Simulation summary

* lead zirconate (Pbam, No. 55): derived from a search for surface states (r2SCAN) (remark: may differ on a face or cut of like energy) semi-local surface gap normalised to the bulk value, E_g,surf/E_g,bulk 92 %